| crystal | system | theory | remark | result |
|---|---|---|---|---|
| amorphous Si28B6P4O75 (BPSG, 3 B : 2 P : 14 Si) | one triplet O2 molecule, static geometry at the minimum-energy site of one simulation cell, centre 3.01 Å from the closest atom of the guest-free glass, closest contact O···O = 2.91 Å | r²SCAN+rVV10 | the glass is a bond-switching model; the search can miss sites where the gas takes an electron or reacts | q_Bader(molecule) -0.02 e; integrated spin density on the molecule divided by the free-molecule value 0.99; intramolecular bond distance 1.223 Å; maximum displacement d_max of any glass atom 0.05 Å; ΔE_strain of the amorphous host 0.00 eV |
| clean RuAl(110) surface | surface Ru atom (bonded to 6 Al and 4 Ru, and to Ge and Cl of the adsorbate; 0.2 Å above the adsorbate-free surface's top heavy atom) beside reacted GeCl4 (split into ClGe (on Ru) and 3 × Cl (on Al and Ru)), surface coverage 1.00 nm⁻² | RPBE ΔSCF on r²SCAN+rVV10 geometries | its lab check passed, but had no case like this; other products may be lower | ΔE_B(Ru 3d5/2) relative to the substrate line 0.29 eV |